Computed values

Calculations on AgC6 in P6/mmm with LDA (remark: doubtful: it relaxed to a cell whose proportions differ from the given one's by over 8%) yield a D(E) averaged from about 0.2 eV below to about 0.2 eV above EF of 0.154 states/eV per atom. Calculations on SiGa in F-43m with PBE yield a D(E) averaged from about 0.2 eV below to about 0.2 eV above EF of 0.582 states/eV per atom, a ⟨vF⟩ of 7.635 10⁵ m/s, a single-crystal elastic constant C11 of 55.82 GPa, a single-crystal elastic constant C12 of 58.04 GPa and a single-crystal elastic constant C44 of 0.69 GPa. Calculations on Re4As6S3 in R3m (+2% [11-20] uniaxial strain) with PBEsol (remark: doubtful) yield a D(E) averaged from about 0.4 eV below to about 0.4 eV above EF of 0.107 states/eV per atom. With LDA, we obtain for WMo2 in Fmmm ((100) in-plane biaxial strain of +2%) a D(E) averaged from about 0.2 eV below to about 0.2 eV above EF of 0.564 states/eV per atom, a ⟨vF⟩ of 7.606 10⁵ m/s, an energy difference ΔE with respect to the unstrained lattice of 20.88 meV atom⁻¹ and an average in-plane normal stress (+ tensile, − compressive) of 11.01 GPa. Calculations on SrAl2ZrO6 in P4/mmm with r2SCAN yield a harmonic average of the effective mass of holes over crystal directions of 0.820 m_e. With GFN1-xTB (tight binding), we obtain for ZrTi3O8 in P1 (+0.5% biaxial strain in the (001) plane) (remark: doubtful: it relaxed to a cell whose proportions differ from the given one's by over 8%) a volume per atom of 11.4 Å3/atom. With r2SCAN, we obtain for Cd5SeTe4 in R3m a volume per atom of 33.9 Å3/atom. Measurements on HfO2 (PbCl2 type, Pnma) find a bulk modulus of 340 GPa. With AM05, we obtain for t-hafnium dioxide a bulk elastic modulus of 211 GPa. Calculations on Pd4SiGe3 in Pm with MACE-MPA-0 (machine-learned potential) yield a bulk elastic modulus of 116 GPa. Calculations on CoIr in P-3m1 with PBE (remark: doubtful: it includes the strain energy of another functional's geometry) yield an enthalpy of formation of 0.07 eV atom⁻¹. With RPBE, we obtain for ScAlN2 in P3m1 a volume per atom of 12.8 Å3/atom. With r2SCAN, we obtain for In4AlNAs4 in Cm a volume per atom of 23.8 Å3/atom. Calculations on a sheet of SnPt3S2Se6 (+0.8% uniaxial strain along a shortest lattice vector) with PBEsol yield an E_vac − E_VBM of 5.54 eV. Calculations on LiGaAsCl in I212121 with PBE yield a bulk elastic modulus of 26 GPa. With PET-OMat-S (machine-learned potential), we obtain for LuScAl4O8 in C2/m a GH of 56.66 GPa and an isotropic Young's modulus in the Voigt–Reuss–Hill (VRH) scheme of 151.7 GPa. With PBE, we obtain for ScInGaN3 in P3m1 (-2.4% equibiaxial strain in (10-10), other strain components zero) a calculated energy gap of 1.57 eV. Calculations on Pt5AlP in P4/mmm (constrained to the Pt5InP lattice) with PBE yield a calculated energy gap of 0.00 eV. As measured, RuO2 (P42/mnm) has a formation enthalpy of -72.8 kcal/mol (298 K). With MACE-MPA-0 (machine-learned potential), we obtain for RuO2 in Fm-3m an enthalpy of formation of -0.85 eV atom⁻¹. With PBEsol, we obtain for Ni2GeSi in Pmc21 a maximum first-shell bond length around silicon of 2.748 Å. In experiments on SrHfO3 (Pm-3m), a = 4.08 Å (perovskite, cubic perovskite cell). In experiments on SrHfO3 (perovskite), the density is 7.74 g/cm³ (from unit-cell volume). Calculations on cubic SrHfO3 in Pm-3m with PBEsol yield a volumetric mass density of 7.613 g/cc, an average distance from each atom to its closest neighbor of 2.215 Å, an a-axis length of 4.092 Å and an average Hf-site bond length (6 nearest neighbors) of 2.046 Å. With PBEsol, we obtain for ZrGeSi2O8 in C2 (-3% biaxial strain in the (100) plane) an energy difference ΔE with respect to the unstrained lattice of 3.074 meV atom⁻¹ and an average in-plane normal stress (+ tensile, − compressive) of -0.726 GPa. With r2SCAN, we obtain for Co3In2Te2 in R-3m (spin-restricted) a D(E) averaged from about 0.4 eV below to about 0.4 eV above EF of 0.859 states/eV per atom and a ΔE vs. the FM-initialized calculation of 290.7 meV per Co atom. Calculations on Ca3SiTe in P-6m2 with WC yield a volume per atom of 29.3 Å3/atom. Calculations on CaZnO2 in P-4m2 ((001) in-plane biaxial strain of +1.5%) with PBE0@PBE yield a calculated minimum direct band gap of 4.072 eV. Calculations on Zn2STe in R3m (+1.6% equibiaxial strain in (0001), other strain components zero) with GLLB-SC yield a harmonic average of the effective mass of holes over crystal directions of 0.250 m_e. Calculations on a 2D slab of MoS2 (molybdenum(IV) sulfide) (ε_biax = +1.6% in plane) with PBEsol yield an energy difference ΔE with respect to the unstrained lattice of 7.134 meV atom⁻¹ and a mean in-plane stress (σxx + σyy)/2 (negative in compression) of 2.611 N/m. Calculations on In2AlN2Sb in Imm2 with PBEsol yield a D(E) averaged from about 0.2 eV below to about 0.2 eV above EF of 0.266 states/eV per atom. As measured, FeSO4 (CrVO4 type, Cmcm) has an ordered moment of 4.1 μB (for Fe). Calculations on beta-ferrous sulphate with PBE+U yield a largest local spin magnetic moment μ_spin of 3.770 Bohr magnetons. With LDA, we obtain for MgZnO2 in P3m1 ((0001) in-plane biaxial strain of +1%) (remark: without LO-TO splitting) a maximum zone-center phonon frequency (no LO-TO splitting) of 552 cm⁻¹. With HSE06@PBE, we obtain for Zn5HgS6 in P3m1 (constrained to the Cd5HgS6 lattice) a calculated energy gap of 1.49 eV. With rigid-ion Morse (force field), we obtain for Li2MgZrO4 in I-4m2 (-0.8% uniaxial strain along [001]) a volume per atom of 9.8 Å3/atom. Calculations on In4Se3S in P3m1 with LDA yield a calculated energy gap of 0.26 eV.